Calculated properties

When Ag2HgSeBr2 in Cmc2_1 is calculated with r²SCAN with spin–orbit coupling, the SOC-corrected r2SCAN band gap is 1.38 eV. When K2Zn2Mo3O12 in P21/c is calculated with r²SCAN shifted to the HSE06 gap, the principal refractive index at 589 nm (axis inclined 28° to c) is 1.90, the refractive index for 589 nm light polarised parallel to the b-axis is 1.91 and the refractive index at 589 nm in a direction 47° from the a axis is 1.92. We ran r²SCAN on ZrTiSnC in P-3m1 and found that its number of electrons in occupied 4d states per Zr atom is 3.0, its occupied Zr 4d band centre relative to EF is -2.77 eV, its number of electrons in occupied 3d states per Ti atom is 2.8, its occupied Ti 3d band centre relative to EF is -2.44 eV, its number of electrons in occupied 5s states per Sn atom is 1.5 and its occupied Sn 5s band centre relative to EF is -7.64 eV. We ran r²SCAN+U on Ti3O5(SO3) in P1 and found that its E_above_hull is 128 meV/atom and its crystal density is 3.26 g/cm³. When Ba2CuZrSe5 in Cmc2_1 is calculated with r²SCAN+rVV10, the ωp is 1.51 eV, the Fermi-surface rms average of vF is 2.34 ×10⁵ m/s, the ρ·λ is 52.6 ×10⁻¹⁶ Ω m², the minimum plasma energy ħω_p is 0.65 eV, the maximum Drude plasma frequency is 2.19 eV and the ρ0λ along the best axis is 26.8 ×10⁻¹⁶ Ω m². We ran r²SCAN on Ca2Ag2In3 in C2/m and found that its resistivity–mean free path product along the worst axis is 21.0 ×10⁻¹⁶ Ω m². When CaNiP4O12 in C2/c is calculated with HSE, the computed direct gap Eg^dir is 6.11 eV. We ran r²SCAN on LiH3As2O7 in C2/m and found that its Vzz(Li) is -0.13 ×10²¹ V/m², its electric field gradient asymmetry η at the lithium nucleus is 0.59, its magnitude of CQ(Li) is 0.125 MHz and its highest ν_NQR(Li) is 0.066 MHz. When Ru2P in Pnma is calculated with r²SCAN, the resistivity–mean free path product along the worst axis is 23.3 ×10⁻¹⁶ Ω m². We ran r²SCAN on WMo in Fd-3m and found that its ⟨q_Bader⟩(W) is -0.15 e and its ⟨q_Bader⟩(Mo) is 0.15 e. We ran r²SCAN on MgZrPt6 in P4/mmm and found that its total DOS at the Fermi energy calculated with SOC is 0.70 per eV per atom and its cohesive energy with SOC is 5.65 eV atom⁻¹. We ran r²SCAN on RbSrOs2O8 in C2/m and found that its E_f is -1.55 eV atom⁻¹. We ran r²SCAN+rVV10 on Zr2InBi2 in P4/mbm and found that its ωp is 2.58 eV, its Fermi-surface rms average of vF is 3.40 ×10⁵ m/s, its ρ·λ is 26.6 ×10⁻¹⁶ Ω m², its minimum plasma energy ħω_p is 2.39 eV, its maximum Drude plasma frequency is 2.93 eV and its ρ0λ along the best axis is 19.5 ×10⁻¹⁶ Ω m². When Y2Ni5C3 in P4/mbm is calculated with r²SCAN, the E_f is -0.37 eV atom⁻¹. We ran r²SCAN+U on Sr2YFe2AlO7 in Ima2 and found that its spacing between the uppermost valence band and the next one of like spin is 0.16 eV. When Y3Zn4Ge4 in Immm is calculated with r²SCAN, the interband ε2 at 3 eV is 18 and the interband ε2 at 5 eV is 9.8.